Simulation summary

1. gas-phase reaction CH3CHO → CH3 + HCO: a collision-limit estimate on ωB97M-V//PBE0-D3(BJ) with Lindemann falloff (remark: not checked against measurements) log10 of the upper-bound first-order rate constant (s⁻¹) at 300 °C under 100 Pa of N2 -16.1
2. amorphous SiOCN with 11 at.% H (Si40O40N18C10H14 model), one CH4 molecule, most stable location in one simulation box, center-to-nearest-atom distance in undisturbed glass: 2.79 Å, shortest H···H contact: 2.25 Å: PBE0-D3(BJ) on r2SCAN+rVV10 geometries (remark: not checked against measurements; the glass is a bond-switching model) E(host + dissolved gas) − E(host) − E(free gas) -0.41 eV
3. the gas-phase reaction W(NtBu)2(OtBu)2 → W(NtBu)2(OtBu) + OtBu: a collision-limit estimate on ωB97M-V//PBE0-D3(BJ) (remark: not checked against measurements) upper-bound log10 k(p→∞) at 200 °C, with k in s⁻¹ -25.6, upper-bound log10 k(p→∞) at 300 °C, with k in s⁻¹ -17.3, upper-bound log10 k(p→∞) at 400 °C, with k in s⁻¹ -11.5
4. Ti2N (space group P42/mnm), Li migration by the vacancy mechanism, on Ti's site, paired with a vacancy of Ti: RPBE on r2SCAN geometries (remark: not checked against measurements; activation energies built on it missed their lab check) migration barrier in all three dimensions 2.18 eV, E_saddle,max (solute hops) − E_min (solute–vacancy pair) 0.92 eV
5. N,N'-diisopropylformamidine adsorbed on bare Cu(111), 0.67 intact molecules per nm²: r2SCAN+rVV10 surface deformation energy 0.15 eV, adsorbate strain energy (distortion/interaction analysis) 0.32 eV, interaction energy of adsorbate and substrate frozen in their adsorbed geometries -2.03 eV, nonlocal correlation contribution to the adsorption energy (dispersion) -0.65 eV
6. dissociative electron ionisation of isolated Sn(O2CH)2 (products: Sn(O2CH), rearranged O2CH⁺, 2 e⁻): r2SCAN-D4//ωB97X-D3(BJ) (remark: not checked against measurements) thermodynamic threshold energy at 0 K 11.81 eV
7. wz-ZnO with In and compensating vacancies on 4.17% and 2.08% of the cation lattice sites, respectively, no applied stress, one SQS realization with cell contents Zn45In2O48: HSE06 (remark: not checked against measurements) √(C33^D/ρ) 5.99 km s⁻¹
8. V_O near the a-HfO2/a-In3GaZn2O8 interface, site with 2 Hf and 1 Zn neighbors in amorphous HfO2, 0.1 Å away from interface 1, electron chemical potential at the a-In3GaZn2O8 VBM, with respect to O2 molecules: r2SCAN (remark: one site in one model; not converged with the cell's size; a lower structure may be missing; not checked against measurements) ΔHf (q = +2) 0.25 eV